Calculations on Hg₃Te₂Se (#144) with G0W0@r2SCAN (with r2SCAN's spin-orbit coupling added) yield a calculated minimum direct band gap (G0W0+SOC) of 1.19 eV and a calculated energy of the minimum direct gap above Eg in G₀W₀ with SO coupling of 0.01 eV.

Calculations on In₂Ag₂GeS₆ (#9) with G0W0@r2SCAN (with r2SCAN's spin-orbit coupling added) yield a calculated minimum direct band gap (G0W0+SOC) of 2.19 eV and a calculated energy of the minimum direct gap above Eg in G₀W₀ with SO coupling of 0.00 eV.

With G0W0@r2SCAN (with r2SCAN's spin-orbit coupling added), we obtain for Hf₂LuNaO₆ (#31) a calculated minimum direct band gap (G0W0+SOC) of 7.00 eV and a calculated energy of the minimum direct gap above Eg in G₀W₀ with SO coupling of 0.00 eV.

With G0W0@r2SCAN (with r2SCAN's spin-orbit coupling added), we obtain for CsLiHgSe2 (I-4m2) a calculated minimum direct band gap (G0W0+SOC) of 2.08 eV and a calculated energy of the minimum direct gap above Eg in G₀W₀ with SO coupling of 0.00 eV.

With G0W0@r2SCAN (with r2SCAN's spin-orbit coupling added), we obtain for Hg3AlF6 (R-3m) a calculated minimum direct band gap (G0W0+SOC) of 3.90 eV and a calculated energy of the minimum direct gap above Eg in G₀W₀ with SO coupling of 0.09 eV.

With G0W0@r2SCAN (with r2SCAN's spin-orbit coupling added), we obtain for YBaLiSe₃ (#11) a calculated minimum direct band gap (G0W0+SOC) of 2.84 eV and a calculated energy of the minimum direct gap above Eg in G₀W₀ with SO coupling of 0.00 eV.

Calculations on Sn₂P₂S₆ (tin hexathiohypodiphosphate) (#148) with G0W0@r2SCAN (with r2SCAN's spin-orbit coupling added) yield a calculated minimum direct band gap (G0W0+SOC) of 2.63 eV and a calculated energy of the minimum direct gap above Eg in G₀W₀ with SO coupling of 0.27 eV.

Calculations on YCsTe₂ (#194) with G0W0@r2SCAN (with r2SCAN's spin-orbit coupling added) yield a calculated minimum direct band gap (G0W0+SOC) of 3.11 eV and a calculated energy of the minimum direct gap above Eg in G₀W₀ with SO coupling of 0.75 eV.

Calculations on Rh₃TeBr₇ (#156) with G0W0@r2SCAN (with r2SCAN's spin-orbit coupling added) yield a calculated minimum direct band gap (G0W0+SOC) of 1.96 eV and a calculated energy of the minimum direct gap above Eg in G₀W₀ with SO coupling of 0.00 eV.

Calculations on AlF₃·3H₂O (#7) with G0W0@r2SCAN yield a calculated minimum direct band gap (G0W0+SOC) of 11.40 eV and a calculated energy of the minimum direct gap above Eg in G₀W₀ with SO coupling of 0.03 eV.

Calculations on HB₃O₅ (#14) with G0W0@r2SCAN yield a calculated minimum direct band gap (G0W0+SOC) of 10.51 eV and a calculated energy of the minimum direct gap above Eg in G₀W₀ with SO coupling of 0.00 eV.

With G0W0@r2SCAN (with r2SCAN's spin-orbit coupling added), we obtain for CaBiO2Cl (P21/m) a calculated minimum direct band gap (G0W0+SOC) of 5.49 eV and a calculated energy of the minimum direct gap above Eg in G₀W₀ with SO coupling of 0.41 eV.